A 2D sheet of YFBr2 was studied in HSE06, where its conduction band minimum below the vacuum level equals 3.25 eV.

The (100) facet of SrTiO3 (strontium titanium trioxide) (P2_1/m, No. 11) (16.1 Å slab) was studied in r2SCAN, where its conduction band minimum below the vacuum level equals 1.89 eV. Measurements on SrTiO3 (Pm-3m) find an electron affinity of 3.9 eV.

The (10-10) facet of AgAlS2 (silver thioaluminate) (R-3m, No. 166) (10.1 Å slab) was studied in HSE06, where its conduction band minimum below the vacuum level equals 5.58 eV.

Within PBEsol, the (11-20) surface of NaAg2TlSe2 (P-3m1) (6.7 Å film) is found to have a conduction band minimum below the vacuum level of 4.11 eV.

Within WC, ordered AgCl0.5Br0.5(010) surface (Fmm2, No. 42) (11.8 Å slab) is found to have a conduction band minimum below the vacuum level of 4.32 eV.

Rb2TeCl2Br4(101) surface (I4/m, No. 87) (12.2 Å slab) was studied in r²SCAN+D4, where its conduction band minimum below the vacuum level equals 3.77 eV.

Within r²SCAN+D3(BJ), a 2D sheet of ZrPt2S2Se4 (Cm, No. 8) (4-layer) (remark: doubtful) is found to have a conduction band minimum below the vacuum level of 5.00 eV.

Within HSE06, BaScIrO6(11-20) surface (P312, No. 149) (10.6 Å slab) is found to have a conduction band minimum below the vacuum level of 4.42 eV.

Within HSE06, the (11-20) surface of Mg2STe (R3m) (6.4 Å film) is found to have a conduction band minimum below the vacuum level of 2.91 eV.

Pb7S2Se2Te3(110) surface (P-1, No. 2) (8.5 Å slab) was studied in HISS+SOC, where its conduction band minimum below the vacuum level equals 4.12 eV.

The (100) facet of AlSb (aluminium antimonide) (P4_2/mnm, No. 136) (15.0 Å slab) was studied in HSE06, where its conduction band minimum below the vacuum level equals 4.61 eV. Experiment gives AlSb (F-43m) an electron affinity of 3.64 eV.

GaAlBAs3(010) surface (Imm2, No. 44) (11.3 Å slab) was studied in HSE06, where its conduction band minimum below the vacuum level equals 4.37 eV.

Within r2SCAN, FrTlCl3(110) surface (Fm-3m, No. 225) (7.8 Å slab) is found to have a conduction band minimum below the vacuum level of 4.40 eV.

MgCu2SiSe4(100) surface (I-42m, No. 121) (5.7 Å slab) was studied in PBEsol (remark: doubtful: the cells may differ in a second way, such as a distortion that only some of them made, so their differences needn't come from the stated change), where its conduction band minimum below the vacuum level equals 3.11 eV.

Within r2SCAN, a neutral Se vacancy (site 3 of 3) in a sheet of Hf2Pt2S3Se5 (36-atom cell) (remark: doubtful) is found to have a conduction band minimum below the vacuum level of 5.50 eV.

Within LDA, Ba2YO3F(100) surface (P4/nmm, No. 129) (10.8 Å slab) is found to have a conduction band minimum below the vacuum level of 1.38 eV.